r²SCAN with spin–orbit coupling gives calcium triphosphide [#12] a SOC-induced valence-band spin splitting of 0.00 meV, a valence-band spin-splitting constant of 0.00 eV Å, a spin splitting Δ_CB of 0.00 meV and a spin-splitting parameter α of the conduction band of 0.00 eV Å.
r²SCAN with spin–orbit coupling gives K2Pt(CO3)2 [#12] a SOC-induced valence-band spin splitting of 0.00 meV, a valence-band spin-splitting constant of 0.00 eV Å, a spin splitting Δ_CB of 0.00 meV and a spin-splitting parameter α of the conduction band of 0.00 eV Å.
r²SCAN with spin–orbit coupling predicts that InVO2(SeO3)2 [#6] has a SOC-induced valence-band spin splitting of 0.00 meV and a spin splitting Δ_CB of 0.00 meV.
r²SCAN with spin–orbit coupling predicts that C8H14O2N2 [#2] has a SOC-induced valence-band spin splitting of 0.00 meV, a valence-band spin-splitting constant of 0.00 eV Å, a spin splitting Δ_CB of 0.00 meV and a spin-splitting parameter α of the conduction band of 0.00 eV Å.
r²SCAN with spin–orbit coupling predicts that elemental sulfur [#154] has a SOC-induced valence-band spin splitting of 52 meV and a spin splitting Δ_CB of 1 meV.
r²SCAN with spin–orbit coupling gives BaCaPb [#62] a SOC-induced valence-band spin splitting of 0.00 meV, a valence-band spin-splitting constant of 0.00 eV Å, a spin splitting Δ_CB of 0.00 meV and a spin-splitting parameter α of the conduction band of 0.00 eV Å.
r²SCAN with spin–orbit coupling gives C9H4Br3N [#14] a SOC-induced valence-band spin splitting of 0.00 meV, a valence-band spin-splitting constant of 0.00 eV Å, a spin splitting Δ_CB of 0.00 meV and a spin-splitting parameter α of the conduction band of 0.00 eV Å.
r²SCAN with spin–orbit coupling gives La2HgS4 [#12] a SOC-induced valence-band spin splitting of 0.00 meV, a valence-band spin-splitting constant of 0.00 eV Å, a spin splitting Δ_CB of 0.00 meV and a spin-splitting parameter α of the conduction band of 0.00 eV Å.
r²SCAN with spin–orbit coupling predicts that copper(I) gallium oxide [#33] has a SOC-induced valence-band spin splitting of 2 meV, a spin splitting Δ_CB of 3 meV and a spin-splitting parameter α of the conduction band of 0.14 eV Å.
r²SCAN with spin–orbit coupling predicts that C22H26CdN4O6 [#5] has a SOC-induced valence-band spin splitting of 0.00 meV and a spin splitting Δ_CB of 0.00 meV.
r²SCAN with spin–orbit coupling predicts that CdSnGe2Cl8 [#2] has a SOC-induced valence-band spin splitting of 0.00 meV, a valence-band spin-splitting constant of 0.00 eV Å, a spin splitting Δ_CB of 0.00 meV and a spin-splitting parameter α of the conduction band of 0.00 eV Å.
r²SCAN with spin–orbit coupling gives Cs2Ba3Cu2Sb2S10 [#12] a SOC-induced valence-band spin splitting of 0.00 meV, a valence-band spin-splitting constant of 0.00 eV Å, a spin splitting Δ_CB of 0.00 meV and a spin-splitting parameter α of the conduction band of 0.00 eV Å.
r²SCAN with spin–orbit coupling predicts that LiH3F4 [#167] has a SOC-induced valence-band spin splitting of 0.00 meV, a valence-band spin-splitting constant of 0.00 eV Å, a spin splitting Δ_CB of 0.00 meV and a spin-splitting parameter α of the conduction band of 0.00 eV Å.
r²SCAN with spin–orbit coupling predicts that K4InBr4Cl [#87] has a SOC-induced valence-band spin splitting of 0.00 meV, a valence-band spin-splitting constant of 0.00 eV Å, a spin splitting Δ_CB of 0.00 meV and a spin-splitting parameter α of the conduction band of 0.00 eV Å.
r²SCAN with spin–orbit coupling gives C14H14CdN4O4 [#45] a SOC-induced valence-band spin splitting of 0.00 meV and a spin splitting Δ_CB of 0.00 meV.
r²SCAN with spin–orbit coupling predicts that Li3In(AsO4)2 [#12] has a SOC-induced valence-band spin splitting of 0.00 meV, a valence-band spin-splitting constant of 0.00 eV Å, a spin splitting Δ_CB of 0.00 meV and a spin-splitting parameter α of the conduction band of 0.00 eV Å.
r²SCAN with spin–orbit coupling predicts that AgBiF4 [I41/amd] has a SOC-induced valence-band spin splitting of 0.00 meV, a valence-band spin-splitting constant of 0.00 eV Å, a spin splitting Δ_CB of 0.00 meV and a spin-splitting parameter α of the conduction band of 0.00 eV Å.
r²SCAN with spin–orbit coupling predicts that SrGe2O3S2 [#14] has a SOC-induced valence-band spin splitting of 0.00 meV, a valence-band spin-splitting constant of 0.00 eV Å, a spin splitting Δ_CB of 0.00 meV and a spin-splitting parameter α of the conduction band of 0.00 eV Å.
r²SCAN with spin–orbit coupling gives Cu3TaTeSe2S [#8] a SOC-induced valence-band spin splitting of 0.00 meV, a valence-band spin-splitting constant of 0.11 eV Å, a spin splitting Δ_CB of 26 meV and a spin-splitting parameter α of the conduction band of 0.38 eV Å.
r²SCAN with spin–orbit coupling gives Cs3VO3Se [P21/m] a SOC-induced valence-band spin splitting of 0.00 meV, a valence-band spin-splitting constant of 0.00 eV Å, a spin splitting Δ_CB of 0.00 meV and a spin-splitting parameter α of the conduction band of 0.00 eV Å.
r²SCAN with spin–orbit coupling predicts that Cs2ZnFe(CN)6 [#225] has a SOC-induced valence-band spin splitting of 0.00 meV, a valence-band spin-splitting constant of 0.00 eV Å, a spin splitting Δ_CB of 0.00 meV and a spin-splitting parameter α of the conduction band of 0.00 eV Å.
r²SCAN with spin–orbit coupling predicts that SrLuCuS3 [#63] has a SOC-induced valence-band spin splitting of 0.00 meV, a valence-band spin-splitting constant of 0.00 eV Å, a spin splitting Δ_CB of 0.00 meV and a spin-splitting parameter α of the conduction band of 0.00 eV Å.
r²SCAN with spin–orbit coupling gives yttrium ultraphosphate [#15] a SOC-induced valence-band spin splitting of 0.00 meV, a valence-band spin-splitting constant of 0.00 eV Å, a spin splitting Δ_CB of 0.00 meV and a spin-splitting parameter α of the conduction band of 0.00 eV Å.
r²SCAN with spin–orbit coupling predicts that Ca3Al2TiO8 [#4] has a SOC-induced valence-band spin splitting of 0.00 meV and a spin splitting Δ_CB of 0.00 meV.
r²SCAN with spin–orbit coupling gives PbZr3O7 [P21/m] a SOC-induced valence-band spin splitting of 0.00 meV, a valence-band spin-splitting constant of 0.00 eV Å, a spin splitting Δ_CB of 0.00 meV and a spin-splitting parameter α of the conduction band of 0.00 eV Å.
r²SCAN with spin–orbit coupling gives Ag2PdO2 [#71] a SOC-induced valence-band spin splitting of 0.00 meV, a valence-band spin-splitting constant of 0.00 eV Å, a spin splitting Δ_CB of 0.00 meV and a spin-splitting parameter α of the conduction band of 0.00 eV Å.
r²SCAN with spin–orbit coupling gives CaScGa [#62] a SOC-induced valence-band spin splitting of 0.00 meV, a valence-band spin-splitting constant of 0.00 eV Å, a spin splitting Δ_CB of 0.00 meV and a spin-splitting parameter α of the conduction band of 0.00 eV Å.
r²SCAN with spin–orbit coupling gives RbScGeS3 [#11] a SOC-induced valence-band spin splitting of 0.00 meV, a valence-band spin-splitting constant of 0.00 eV Å, a spin splitting Δ_CB of 0.00 meV and a spin-splitting parameter α of the conduction band of 0.00 eV Å.
r²SCAN with spin–orbit coupling predicts that U3O8(OH)2 [P-1] has a SOC-induced valence-band spin splitting of 0.00 meV, a valence-band spin-splitting constant of 0.00 eV Å, a spin splitting Δ_CB of 0.00 meV and a spin-splitting parameter α of the conduction band of 0.00 eV Å.
r²SCAN with spin–orbit coupling gives RbLi2AsI6 [R-3] a SOC-induced valence-band spin splitting of 0.00 meV, a valence-band spin-splitting constant of 0.00 eV Å, a Δ_SO (conduction band) of 0.14 eV, a spin splitting Δ_CB of 0.00 meV and a spin-splitting parameter α of the conduction band of 0.00 eV Å.
r²SCAN with spin–orbit coupling gives C16H12Ca3N2O16 [P-1] a SOC-induced valence-band spin splitting of 0.00 meV, a valence-band spin-splitting constant of 0.00 eV Å, a spin splitting Δ_CB of 0.00 meV and a spin-splitting parameter α of the conduction band of 0.00 eV Å.
r²SCAN with spin–orbit coupling predicts that C14H14O2S2 [#2] has a SOC-induced valence-band spin splitting of 0.00 meV, a valence-band spin-splitting constant of 0.00 eV Å, a spin splitting Δ_CB of 0.00 meV and a spin-splitting parameter α of the conduction band of 0.00 eV Å.